Simulation summary

When a Nb-for-Mo substitution (NbMo) in ordered W<sub>0.5</sub>Mo<sub>0.5</sub>Ge<sub>0.5</sub>Si<sub>1.5</sub> in P4mm, No. 99 (on 1 of 4 sublattice sites) is calculated with PBE+rVV10L, the density of electronic states g(E) within roughly 0.4 eV on either side of the Fermi level is 0.201 states/eV per atom. We ran PBE on an InGaS<sub>3</sub>(11-20) slab in R3c, No. 161 (slab thickness = 9.7 Å) and found that its mean nearest-neighbour distance is 2.353 Å, its film thickness t from the outermost nuclear positions is 9.528 Å and its minimum atomic pair distance r<sub>min</sub> is 2.252 Å. We ran PBE on ordered Ga<sub>0.8</sub>Al<sub>0.2</sub>As in R3m, No. 160 and found that its a is 4.064 Å, its c is 49.72 Å, its ρ<sub>calc</sub> is 4.768 g/cm^3, its mean nearest-neighbour distance is 2.486 Å and its minimum atomic pair distance r<sub>min</sub> is 2.483 Å. When a Zn<sub>6</sub>As<sub>3</sub>BrCl<sub>2</sub>(10-10) slab in P31m, No. 157 (slab thickness = 18.5 Å) is calculated with PBEsol, the calculated band gap is 0.22 eV. When a neutral O interstitial in PbZr3O4F6 in Fm-3m (28-atom cell) is calculated with PBEsol, the maximum change in position of a host atom is 0.162 Å. We ran PET-OMAD-S (machine-learned potential) on Ru<sub>4</sub>CuAg<sub>3</sub> in R-3m, No. 166 and found that its Debye temperature from elastic constants is 332.0 K. We ran PET-OMat-S (machine-learned potential) on the (0001) surface of beta-Sn3N4 in P63/m (5.2 Å film) and found that its surface energy γ is 1.54 J/m². When the (10-10) surface of ZrTiN2 in R-3m (5.4 Å film) is calculated with LDA, the calculated band gap is 0.00 eV. We ran r2SCAN on HfSn<sub>3</sub>S<sub>8</sub> in R-3m, No. 166 and found that its calculated largest gap near E<sub>F</sub> is 1.083 eV and its calculated HOMO-LUMO gap is 1.083 eV. We ran r2SCAN on an ordered Si<sub>2.5</sub>Ge<sub>1.5</sub>C(100) slab in I-4m2, No. 119 (slab thickness = 3.6 Å) (remark: doubtful: the gap is so narrow that the bands may be crossed or inverted) and found that its calculated band gap is 0.13 eV. We ran LDA on a Si-for-N substitution (SiN) (site 1 of 2) in AsPN<sub>2</sub>F<sub>4</sub> in Cm, No. 8 (on 1 of 6 sublattice sites) and found that its total magnetization of the cell is 1 Bohr magnetons and its largest local magnetic moment (spin contribution) is 0.238 Bohr magnetons. When Cd3HgSe3S in Pm is calculated with PET-MAD-S 1.6+D3(BJ) (machine-learned potential), the E<sub>form</sub> is -0.64 eV atom⁻¹. We ran r2SCAN on a bcc radium(110) slab (slab thickness = 10.7 Å) and found that its calculated band gap is 0.00 eV. We ran PBE+D3(BJ) on Ti5AlI2 in I4/mmm and found that its E<sub>form</sub> is -0.42 eV atom⁻¹. When a neutral C vacancy (site 2 of 4) in SnSi5C4Ge2 in P1 (24-atom cell) is calculated with PBEsol, the mean radial displacement of the defect's first coordination shell (positive outward) is 0.063 Å and the maximum change in position of a host atom is 0.257 Å. When As<sub>3</sub>PNb<sub>4</sub>O<sub>16</sub> in P1, No. 1 is calculated with PBE (remark: doubtful: it includes the strain energy of another functional's geometry), the E<sub>form</sub> is -2.04 eV atom⁻¹. When an Au-for-Cu substitution (AuCu) in Al<sub>2</sub>Cu in P-3m1, No. 164 (+2% equibiaxial strain in (0001) ∥ cubic {111}, replacing 1 in every 9) is calculated with r2SCAN, the density of electronic states g(E) within roughly 0.4 eV on either side of the Fermi level is 0.272 states/eV per atom. When a neutral monovacancy (VAu) in bcc gold (32 atoms per supercell, pure elements as reference) is calculated with MACE-MPA-0 (machine-learned potential), the formation energy is 0.53 eV. Experimentally, Au (fcc, Fm-3m) has a vacancy formation energy of 0.98 eV. We ran LDA on a CrTiCN(110) slab in P4/mmm, No. 123 (slab thickness = 8.3 Å) (remark: doubtful) and found that its density of electronic states g(E) within roughly 0.2 eV on either side of the Fermi level is 0.750 states/eV per atom. When a neutral O vacancy (VO) (site 2 of 3) in TiSi<sub>3</sub>O<sub>8</sub> in C2/m, No. 12 (supercell of 36 atoms) is calculated with PBE, the mean radial displacement of the defect's first coordination shell (positive outward) is -0.025 Å and the maximum change in position of a host atom is 0.070 Å. When a N-for-C substitution (NC) in GeSiCSn in R3m, No. 160 (on 1 of 7 sublattice sites) is calculated with r2SCAN, the substitution energy E<sub>sub</sub> is -0.35 eV. We ran LDA on a (11-20)-oriented surface of LaYO<sub>3</sub> (lanthanum yttrium oxide) in P-3m1, No. 164 (slab thickness = 5.6 Å) (remark: doubtful: the cell's symmetry or starting geometry may have kept it from a lower structure) and found that its EA is 1.68 eV. We ran PBE on the (110) surface of zinc-blende SiGe in F-43m (7.9 Å film, hydrogen-capped) and found that its calculated lowest direct bandgap is 1.269 eV. We ran PBE on a neutral Mg vacancy (VMg) in MgNiF<sub>4</sub> in Cmmm, No. 65 (24 atoms per supercell, pure elements as reference) (remark: doubtful) and found that its formation energy is 9.04 eV.